Calculated properties

Compound & Space group & System & Theory & CBM depth below vacuum [eV] & experimental value \\
\hline
NbHfNO3(100) & P2_1, #4 & film thickness 9.9 Å & DFT-r2SCAN & 4.36 & - \\
ordered GeS0.5Se0.25Te0.25(010) & Cm, #8 & film thickness 5.9 Å & DFT-PBEsol & 4.23 & - \\
SnCdSb2(11-20) & P3m1, #156 & film thickness 9.2 Å & optB88-vdW & 4.42 & - \\
Al2NP(11-20) & R3m, #160 & film thickness 6.9 Å & DFT-HSE06 & 3.50 & - \\
zinc-blende magnesium monoxide(110) & - & film thickness 6.4 Å & DFT (LDA) & 2.96 & MgO (Fm-3m): electron affinity = 1 eV \\
chalcopyrite zinc tin diphosphide(110) & I-42d, #122 & film thickness 7.9 Å & PBE+D3(BJ) & 4.47 & ZnSnP2 (chalcopyrite, I-42d): electron affinity = 4.25 eV \\
Cs2TiCl3Br3 & R3m & (11-20) surface, 14.8 Å film & r2SCAN+rVV10 & 4.84 & - \\
chalcopyrite CaGeN2(110) & - & film thickness 7.7 Å & HSE06@PBE & 2.24 & - \\